Computed values

formula & space group & case & method & remark & formation energy from the elements [eV atom⁻¹] \\
\hline
Na2Ga2SeTe3 & Fmm2 & - & LDA & doubtful: it includes the strain energy of another functional's geometry & -0.64 \\
Na2BePbP2 & P3m1, No. 156 & - & HSE06 & - & -0.34 \\
Cu2InAlO4 & P2/m & - & PBEsol+D3(BJ) & - & -1.55 \\
MgCuO2 & Cmme, No. 67 & - & r2SCAN & - & -1.86 \\
Ir2CoAl3 & P4/mmm, No. 123 & - & r2SCAN-L & - & -0.88 \\
Sc4AlC2Pb & P-6m2, No. 187 & - & HSE06 & - & -0.68 \\
MgNi5Sn & P4/mmm, No. 123 & - & rVV10 & - & -0.03 \\
MnCo2PtNi4 & P4/mmm, No. 123 & - & mBEEF & doubtful: it includes the strain energy of another functional's geometry & -0.12 \\
Mg2TeSO8 & P-4m2 & - & PBEsol & - & -1.71 \\
LaFeSn2 & Cmcm & - & r2SCAN & - & -0.39 \\
Cd3MnTe4 & R3m, No. 160 & ferromagnetic & PBEsol & - & -0.25 \\
Cr3Pd & Pm-3n, No. 223 & - & MS-PBEl & - & 0.36 \\